First-principles data

fluorinated m-HfO2(-111) with 18.3 F/nm², ligand transfer F* + GaCl3 → Cl* + GaFCl2, which hands Cl to a top Hf atom (originally bonded to 5 F and 3 O), 1.31 nm² cell
functional: rev-vdW-DF2//r2SCAN+rVV10
remark: not checked against measurements; the starting site has a lower form; the surface is metastable, as it has a lower form
adsorption energy before reaction (negative if bound): -0.65 eV